* gas-phase dissociative ionization e⁻ + SiH(OEt)2 → SiH(OEt)⁺ + OEt + 2 e⁻: ωB97M-V//ωB97X-D3(BJ) (remark: not checked against measurements; a structure keeps a stray imaginary mode) thermochemical threshold energy at 0 K 11.41 eV
* the gas-phase dissociative ionization e⁻ + Pt(CO)2(NH3) → Pt(CO)(NH3) + CO⁺ + 2 e⁻: ωB97M-V//ωB97X-D3(BJ) (remark: not checked against measurements) thermochemical threshold energy at 0 K 14.79 eV
* reaction TiOBr2(g) + e⁻ → TiBr2⁻(g) + O(g): CCSD(T)//ωB97X-D3(BJ) (remark: not checked against measurements; some of this molecule's thresholds have a large triples correction; a ground state's spin is unsure) thermochemical threshold energy at 0 K 5.51 eV
* reaction WHF4(g) + e⁻ → WHF3(g) + F⁻(g): CCSD(T)//ωB97X-D3(BJ) (remark: not checked against measurements) thermochemical threshold energy at 0 K 1.54 eV
* the gas-phase dissociative electron attachment e⁻ + InMe(SiMe3) → InMe⁻ + SiMe3: CCSD(T)//ωB97X-D3(BJ) (remark: not checked against measurements) thermochemical threshold energy at 0 K 0.89 eV
* gas-phase electron-impact dissociative ionization AsOI2 + e⁻ → I⁺ + AsOI + 2e⁻: PBE0-D3(BJ)//ωB97X-D3(BJ) (remark: not checked against measurements) thermochemical threshold energy at 0 K 11.01 eV
* reaction PFCl(g) + e⁻ → PF(g) + Cl⁻(g): ωB97M-V//ωB97X-D3(BJ) (remark: not checked against measurements) thermochemical threshold energy at 0 K 0.01 eV
* gas-phase dissociative electron attachment e⁻ + ZnEt2(AsH3) → ZnEt(AsH3) + C2H5⁻: B2GP-PLYP-D3(BJ)//ωB97X-D3(BJ) (remark: not checked against measurements) thermochemical threshold energy at 0 K 3.13 eV
* gas-phase ion-pair formation e⁻ + Ni(EtCp)(OH) → Ni(EtCp)⁺ + OH⁻ + e⁻: PBE0-D3(BJ)//ωB97X-D3(BJ) (remark: not checked against measurements; a ground state's spin is unsure) thermochemical threshold energy at 0 K 9.03 eV
* the gas-phase dissociative electron attachment e⁻ + W(C6H6) → W⁻ + C6H6: r²SCAN-D4//ωB97X-D3(BJ) (remark: not checked against measurements; a ground state's spin is unsure) thermochemical threshold energy at 0 K 1.08 eV
* gas-phase dissociative electron attachment e⁻ + SiH(OMe) → SiH⁻ + OCH3: PBE0-D3(BJ)//ωB97X-D3(BJ) (remark: not checked against measurements) thermochemical threshold energy at 0 K 3.07 eV
* the gas-phase ion-pair formation e⁻ + HfCl3(NH3) → HfCl2(NH3)⁺ + Cl⁻ + e⁻: B2GP-PLYP-D3(BJ)//ωB97X-D3(BJ) (remark: not checked against measurements) thermochemical threshold energy at 0 K 7.60 eV
* electron-induced heterolytic cleavage IrOCl → IrCl⁺ + O⁻ in the gas phase: ωB97M-V//ωB97X-D3(BJ) (remark: not checked against measurements; unsure, as CCSD(T) disagrees) thermochemical threshold energy at 0 K 12.48 eV
* gas-phase ion-pair formation e⁻ + Hacnac → CH3C(O)CHC(CH3)NH⁻ + CH3⁺ + e⁻, parent molecule: 4-methylamino-3-penten-2-one: CCSD(T)//ωB97X-D3(BJ) (remark: not checked against measurements) thermochemical threshold energy at 0 K 10.71 eV
* the gas-phase dissociative ionization e⁻ + HN3 → N2H⁺ + N + 2 e⁻, parent molecule: hydrazoic acid: PBE0-D3(BJ)//ωB97X-D3(BJ) thermochemical threshold energy at 0 K 13.05 eV
* the gas-phase dissociative ionization e⁻ + AsI → As⁺ + I + 2 e⁻: CCSD(T)//ωB97X-D3(BJ) (remark: not checked against measurements; an atom's spin-orbit lowering may be too small) thermochemical threshold energy at 0 K 11.71 eV
* gas-phase ion-pair formation e⁻ + LaEtCl2 → LaCl2⁺ + C2H5⁻ + e⁻: PBE0-D3(BJ)//ωB97X-D3(BJ) (remark: not checked against measurements) thermochemical threshold energy at 0 K 8.96 eV
* gas-phase dissociative ionization e⁻ + MoCp2F → MoCp2 + F⁺ + 2 e⁻: B2GP-PLYP-D3(BJ)//ωB97X-D3(BJ) (remark: not checked against measurements) thermochemical threshold energy at 0 K 21.89 eV
* reaction CBr2I2(g) + e⁻ → CBr2I(g) + I⁻(g): ωB97M-V//ωB97X-D3(BJ) (remark: not checked against measurements) thermochemical threshold energy at 0 K -1.34 eV
* reaction TaBr5(g) + e⁻ → TaBr4⁺(g) + Br(g) + 2e⁻: PBE0-D3(BJ)//ωB97X-D3(BJ) (remark: not checked against measurements) thermochemical threshold energy at 0 K 9.76 eV
* gas-phase dissociative ionization e⁻ + GeH2(tBu) → GeH2⁺ (as loosely held pieces) + tBu + 2 e⁻: ωB97M-V//ωB97X-D3(BJ) (remark: not checked against measurements) thermochemical threshold energy at 0 K 10.46 eV
* gas-phase dissociative electron attachment e⁻ + SnCl3(NEt2) → SnCl3⁻ + NEt2: ωB97M-V//ωB97X-D3(BJ) (remark: not checked against measurements) thermochemical threshold energy at 0 K -1.56 eV
* the gas-phase dissociative electron attachment e⁻ + ReBr → Re + Br⁻: B2GP-PLYP-D3(BJ)//ωB97X-D3(BJ) (remark: not checked against measurements; a ground state's spin is unsure) thermochemical threshold energy at 0 K -0.72 eV
* the gas-phase ion-pair formation e⁻ + CF3OCH3 → CF3OCH2⁺ + H⁻ + e⁻, parent molecule: methyl trifluoromethyl ether: B2GP-PLYP-D3(BJ)//ωB97X-D3(BJ) (remark: not checked against measurements) thermochemical threshold energy at 0 K 11.78 eV
* the gas-phase dissociative ionization e⁻ + Au(CO) → Au + CO⁺ + 2 e⁻: ωB97M-V//ωB97X-D3(BJ) (remark: not checked against measurements) thermochemical threshold energy at 0 K 14.65 eV
* gas-phase dissociative electron attachment e⁻ + tmeda → (CH3)2NCH2CH2⁻ + NMe2, parent molecule: tetramethylethylenediamine: r²SCAN-D4//ωB97X-D3(BJ) (remark: not checked against measurements) thermochemical threshold energy at 0 K 2.78 eV
* reaction PbOF2(g) + e⁻ → PbF2(g) + O⁻(g): CCSD(T)//ωB97X-D3(BJ) (remark: not checked against measurements) thermochemical threshold energy at 0 K -0.81 eV
* gas-phase dissociative ionization e⁻ + TiMe3 → TiMe2⁺ + CH3 + 2 e⁻: r²SCAN-D4//ωB97X-D3(BJ) (remark: not checked against measurements) thermochemical threshold energy at 0 K 9.34 eV
* gas-phase ion-pair formation e⁻ + Al(iBu) → Al⁺ + iBu⁻ + e⁻: PBE0-D3(BJ)//ωB97X-D3(BJ) (remark: not checked against measurements) thermochemical threshold energy at 0 K 8.85 eV
* gas-phase ion-pair process e⁻ + SnH(CF3) → SnH⁺ + CF3⁻ + e⁻: r²SCAN-D4//ωB97X-D3(BJ) (remark: not checked against measurements) thermochemical threshold energy at 0 K 8.13 eV
* neutral loss of SH on electron ionization of gaseous Ge(SH)3 (products: Ge(SH)2⁺ + SH + 2 e⁻): ωB97M-V//ωB97X-D3(BJ) (remark: not checked against measurements) thermochemical threshold energy at 0 K 10.24 eV
* the gas-phase dissociative ionization e⁻ + ZrCl2 → ZrCl⁺ + Cl + 2 e⁻: ωB97M-V//ωB97X-D3(BJ) (remark: not checked against measurements) thermochemical threshold energy at 0 K 11.88 eV